Q: What does r2SCAN give for a chromium-for-silicon substitution (CrSi) in Pd2Si [P-62m, no. 189] (lowest-energy inequivalent site) (remark: not checked against measurements)?
A: The solution energy of Cr relative to bulk Cr and bulk Si is 2.05 eV.

Q: What does r2SCAN give for diffusion of interstitial vanadium in cubic CaF2 (path: the lowest for long-range travel, charge +2) (remark: depends on the cell's size; the supercell may bias an open shell's anisotropy; not checked against measurements)?
A: The rate of change of the diffusion barrier with equibiaxial tensile strain in the (001) plane, lowest value over orientations is -134 meV/%, the highest slope of migration energy vs. tensile biaxial strain in the (001) plane among hop orientations is -68 meV/%, the min. dE_m/dε over orientations (uniaxial stress ∥ [110], tensile ε > 0) is -121 meV/% and the maximum strain derivative of the migration barrier over orientations, uniaxial stress along [110] (tensile strain positive) is 62 meV/%.